DFT results

r²SCAN gives TaCoNiGa (F-43m, No. 216) a volume-normalized absorption cross section of a small nanosphere in water (400–700 nm) of 10 μm²/μm³ and a volume-normalized absorption cross section of a small nanosphere in water (700–1350 nm) of 5.4 μm²/μm³.